PBE gives Ti2Pt2SiGe (space group P-4m2) (-1.6% biaxial strain in the (001) plane) an out-of-plane strain ε_⊥ for the (001) orientation of 2.020 %.
GFN1-xTB (tight binding) gives SnGe (space group #186) a lowest zone-center optical phonon frequency (negative if imaginary) of 27.99 1/cm.
r2SCAN predicts that Li₂SnTeO₆ (space group #146) has a D_calc of 5.736 g/cc, a mean nearest-neighbour distance of 1.942 Å, an a of 5.119 Å, a lattice constant c of 13.63 Å and a mean bond length between the Sn site and its 6 nearest neighbours of 2.065 Å.
PBEsol predicts that Ag3Cu3SnSb (space group Pmm2) (+2% biaxial strain in the (001) plane, other dimensions held) has a density of states within about 0.2 eV of the Fermi energy of 0.232 states/eV per atom, a strain energy of 9.013 meV atom⁻¹ and an average of the two in-plane principal stresses (tension taken as positive) of 4.296 GPa.
r2SCAN predicts that β-Ti₃Au (+1.6% biaxial strain in the (001) plane, other dimensions held) has a density of states within about 0.2 eV of the Fermi energy of 0.942 states/eV per atom, a strain energy of 7.729 meV atom⁻¹ and an average of the two in-plane principal stresses (tension taken as positive) of 5.215 GPa.
PBEsol gives GaAlSb₂ (space group #160) (-3% uniaxial strain along [11-20]) an atomic volume of 28.5 Å^3/atom.
RPBE predicts that a two-dimensional (2D) nanosheet of PtZrTiS₆ has a directionally averaged hole effective mass (harmonic mean) of 0.424 m₀.
r2SCAN gives Ta₃Ru₈Al (space group #160) a density of states within about 0.4 eV of the Fermi energy of 1.051 states/eV per atom.